Simulation summary

Task: estimate the DFT (PBE) result for SrLaScO4 (Cmc2_1, #36).
Answer: net moment 0.00 μB per atom